Computed values

compound & symmetry & method & remark & excess enthalpy over a mechanical mixture of I4/mcm Pt$_{3}$Ge and I4/mcm Pt$_{3}$Si [meV atom⁻¹] \\
\hline
Pt$_{12}$SiGe$_{3}$ & P$\bar{4}$2m, no. 111 & r2SCAN & doubtful: the cell and its end members may not have kept one structure & 2.409 \\